Simulation summary

We ran rev-vdW-DF2 on CH3C(C)CC(CH)CH3(a) → CH3C(C)CH(a) + CH3CC(a) on the ruthenium (10-11) surface and found that its d(C–C) at the saddle point for the bond being cleaved is 1.92 Å, its abs(ν_imag) at the TS, rigid slab is 307 cm-1, its net QTAIM charge on the adsorbate in the transition state is -1.34 e and its ZPE correction to Ea,fwd is -0.10 eV. We ran optB88-vdW//rev-vdW-DF2 on SiH2F2 adsorbed on Si-terminated MnP-type RhSi(011) (axes b < a < c) (remark: the same calculation in rev-vdW-DF2 missed its lab check; some starts fell apart, so it may be short-lived) and found that its ΔE_ads (negative for stable adsorption) is -0.50 eV and its formation energy referenced to gas-phase HF, SiH4 and H2 is -3.09 eV.